Calculated properties

Compound, System, Method, Remark, Result
GaN, "Ga vacancy paired with a F interstitial, charge -2, Cs symmetry", r²SCAN, -, length of the defect's F-N bond 1.460 Å; total spin magnetic moment 0 Bohr magnetons
β-Si3N4(0001) with 6.0 OH and 6.0 NH per nm², "F atom (bonded to N of the surface; accepting an H bond from O) of reacted F2 (split into HF (with H from the slab, with no bond to the surface) and F (on N)), coverage 0.67 per nm²", r²SCAN+rVV10, "the surface is metastable, as it has a lower form; other products may be lower", r(F_ads–N_surf) 1.45 Å; d(H···A) of the H-bond accepted from O 1.77 Å; Δz above the uppermost heavy atom of the adsorbate-free surface -0.3 Å